Simulation summary

DFT-LDA run on lithium tantalum niobium oxide Li2TaNbO6 in R3, neutral Nb monovacancy, 40-site supercell finished: net spin moment of the cell = 5 μB, largest spin moment on one atom = 0.927 μB
revPBE run on CdZnSeTe in R3m, Al incorporated on the Zn sublattice, 25% Al doping (remark: doubtful) finished: net spin moment of the cell = 0.004 μB, largest spin moment on one atom = 0.000 μB
r²SCAN run on zinc indium aluminum oxide ZnInAlO4 in Imma, Ni incorporated on the In sublattice, sublattice concentration 1/4 finished: net spin moment of the cell = 1 μB, largest spin moment on one atom = 0.838 μB
GGA-PBEsol run on lithium iron cobalt oxide Li2FeCoO4 in R-3m, Zn incorporated on the Li sublattice, sublattice concentration 1/8 finished: net spin moment of the cell = 7 μB, largest spin moment on one atom = 3.491 μB
PW91 run on K4ZnAs2 in R-3m, neutral Li interstitial, 28-atom cell (remark: doubtful: the moment doesn't fit the electron count, so bands are partly filled on this k-mesh) finished: net spin moment of the cell = 0.750 μB, largest spin moment on one atom = 0.177 μB
GGA-PBEsol run on manganese zinc sulfide MnZnS2 in P3m1, Ag incorporated on the Mn sublattice, sublattice concentration 1/9 (remark: not the ground state) finished: net spin moment of the cell = 39 μB, largest spin moment on one atom = 4.132 μB
DFT-LDA run on GeSi2 in Cm, neutral Si monovacancy (site 8 of 8), 36-site supercell (remark: doubtful) finished: net spin moment of the cell = 0.227 μB, largest spin moment on one atom = 0.036 μB
GGA-PBE run on Zn2HfSnO6 in R3, Ag substituting for Zn (site 1 of 2), 25% Ag finished: net spin moment of the cell = 1 μB, largest spin moment on one atom = 0.350 μB